First-principles data

compound & symmetry & method & result \\
\hline
trigonal Na2SO4 & P-3m1, no. 164 & r2SCAN+rVV10 & lowest optical phonon frequency ω_opt(Γ) -89 1/cm; maximum zone-center phonon frequency with LO-TO splitting 1306 1/cm \\
tetragonal Ba2GeSb4S10 & P42/mbc, no. 135 & r2SCAN+rVV10 & lowest optical phonon frequency ω_opt(Γ) 38 1/cm; maximum zone-center phonon frequency with LO-TO splitting 402 1/cm; mean polar phonon frequency 87 1/cm \\
cubic Lu2SnTe4 & Fd-3m, no. 227 & r2SCAN+rVV10 & lowest optical phonon frequency ω_opt(Γ) 35 1/cm; highest phonon frequency 160 1/cm \\
orthorhombic PbICl & Pnma, no. 62 & r2SCAN+rVV10 & lowest optical phonon frequency ω_opt(Γ) 13 1/cm; maximum zone-center phonon frequency with LO-TO splitting 204 1/cm; minimum principal static dielectric constant εs,min 45.95 \\
monoclinic ScSF & C2/m, no. 12 & r2SCAN+D4 & lowest optical phonon frequency ω_opt(Γ) 85 1/cm; maximum zone-center phonon frequency with LO-TO splitting 598 1/cm \\
tetragonal ThNBr & P4/nmm, no. 129 & r2SCAN+D4 & lowest optical phonon frequency ω_opt(Γ) 76 1/cm; maximum zone-center phonon frequency with LO-TO splitting 631 1/cm; minimum principal static dielectric constant εs,min 10.76 \\
tetragonal InPS4 & I-4, no. 82 & r2SCAN+rVV10 & lowest optical phonon frequency ω_opt(Γ) 88 1/cm; maximum zone-center phonon frequency with LO-TO splitting 578 1/cm; mean polar phonon frequency 126 1/cm \\
AgGaSnSe4 & I-4 & r2SCAN+rVV10 & lowest optical phonon frequency ω_opt(Γ) 46 1/cm; maximum zone-center phonon frequency with LO-TO splitting 261 1/cm \\
monoclinic NaSi5BO12 & P21, no. 4 & r2SCAN+rVV10 & lowest optical phonon frequency ω_opt(Γ) 26 1/cm; maximum zone-center phonon frequency with LO-TO splitting 1224 1/cm \\
orthorhombic BaAg2GeS4 & I222, no. 23 & r2SCAN+rVV10 & lowest optical phonon frequency ω_opt(Γ) 43 1/cm; maximum zone-center phonon frequency with LO-TO splitting 410 1/cm; mean polar phonon frequency 103 1/cm \\
tetragonal RbICl & I4/mmm, no. 139 & r2SCAN+rVV10 & lowest optical phonon frequency ω_opt(Γ) 26 1/cm; maximum zone-center phonon frequency with LO-TO splitting 200 1/cm \\
monoclinic Li2PdI6 & C2/m, no. 12 & r2SCAN+rVV10 & lowest optical phonon frequency ω_opt(Γ) 27 1/cm; maximum zone-center phonon frequency with LO-TO splitting 320 1/cm \\
orthorhombic Sc2Sn7 & Pmmn, no. 59 & r2SCAN & lowest optical phonon frequency ω_opt(Γ) 17 1/cm; highest Γ-point phonon frequency without LO–TO splitting 213 1/cm \\
Tl2HgBr4 & Pbam & r2SCAN+rVV10 & lowest optical phonon frequency ω_opt(Γ) 17 1/cm; maximum zone-center phonon frequency with LO-TO splitting 179 1/cm; mean polar phonon frequency 34 1/cm \\
rhombohedral TlLu(SO4)2 & R-3, no. 148 & r2SCAN+rVV10 & lowest optical phonon frequency ω_opt(Γ) 50 1/cm; maximum zone-center phonon frequency with LO-TO splitting 1275 1/cm \\
rhombohedral NaScS2 & R3m, no. 160 & r2SCAN+rVV10 & lowest optical phonon frequency ω_opt(Γ) 130 1/cm; maximum zone-center phonon frequency with LO-TO splitting 394 1/cm \\
β-GaO(OH) & - & r2SCAN+rVV10 & lowest optical phonon frequency ω_opt(Γ) 158 1/cm; maximum zone-center phonon frequency with LO-TO splitting 2904 1/cm; mean polar phonon frequency 323 1/cm \\
orthorhombic SnICl & Pnma, no. 62 & r2SCAN+rVV10 & lowest optical phonon frequency ω_opt(Γ) 21 1/cm; maximum zone-center phonon frequency with LO-TO splitting 248 1/cm; mean polar phonon frequency 48 1/cm \\
monoclinic BaGeP2Se6 & P21, no. 4 & r2SCAN+rVV10 & lowest optical phonon frequency ω_opt(Γ) 39 1/cm; maximum zone-center phonon frequency with LO-TO splitting 487 1/cm; mean polar phonon frequency 73 1/cm \\
orthorhombic Na4Si5O12 & Ima2, no. 46 & r2SCAN+rVV10 & lowest optical phonon frequency ω_opt(Γ) 40 1/cm; maximum zone-center phonon frequency with LO-TO splitting 1269 1/cm \\
monoclinic CsGeClF2 & P21/m, no. 11 & r2SCAN+rVV10 & lowest optical phonon frequency ω_opt(Γ) 30 1/cm; maximum zone-center phonon frequency with LO-TO splitting 564 1/cm; mean polar phonon frequency 71 1/cm \\
tetragonal LaZn2Sn2 & I4/mmm, no. 139 & PBEsol & lowest optical phonon frequency ω_opt(Γ) 67 1/cm; highest Γ-point phonon frequency without LO–TO splitting 247 1/cm; in-phase vibration frequency of La and its periodic replicas 69 1/cm \\
monoclinic Be(BF4)F & Cc, no. 9 & r2SCAN+rVV10 & lowest optical phonon frequency ω_opt(Γ) 37 1/cm; maximum zone-center phonon frequency with LO-TO splitting 1394 1/cm \\
HgTaS2 & P-6m2 & r2SCAN & lowest optical phonon frequency ω_opt(Γ) -13 1/cm; highest Γ-point phonon frequency without LO–TO splitting 395 1/cm \\